Formula & System & Method & Remark & Weight of the assigned motion in the band [%] \\
\hline
OH-terminated α-cristobalite SiO2(101) with 4.9 single Si-OH groups per nm² & band of the bend of OH bonded to Si (mixed with the Si-O stretch of OH bonded to Si; motion of the slab's own bonds; the higher in wavenumber of 2 such; one mode per cell) at the reacting site after the step O-HfCl3* + iPrOH → O-HfCl2(OiPr)* + HCl (earlier: HfCl4 binds at O-H and loses Cl as HCl), 1.6 nm² surface cell & r²SCAN+rVV10 & the product may have lower forms & 51 \\